Cs3RbMg4P4 (I4mm)
functional: LDA
remark: doubtful: it includes the strain energy of another functional's geometry
energy of mixing from CsMgP and RbMgP in the P4/nmm structure: 2.710 meV/atom

BaZnCl4(001) surface (No. 60), 10.2 Å thick layer
functional: r²SCAN
ionization energy: 8.06 eV

La3Pt2Cu4 (No. 12)
functional: BEEF-vdW
formation energy: -0.62 eV/atom

beta-SrSi2 (No. 141), strontium-site barium (Ba_Sr), 1 out of 10
functional: r²SCAN
density of states within about 0.4 eV of the Fermi level: 0.288 states/eV per atom